DFT results

| Compound | Space group | Method | Elastic Debye temperature θD [K] |
|---|---|---|---|
| AuSi | P6_3/mmc | PBEsol | 183.4 |